Calculated properties

MS-B86bl run on Zn2TiO4 [Fd-3m], neutral Ti vacancy, 28-atom cell finished: theoretical widest gap in the density of states around EF = 1.895 eV, theoretical energy gap between occupied and unoccupied states = 0.000 eV; vs measured: undoped Zn2TiO4 (cubic inverse spinel, Fd-3m): optical gap 3.56 eV (direct Tauc plot, phase assigned within multiphase powder, diffuse reflectance Tauc plot)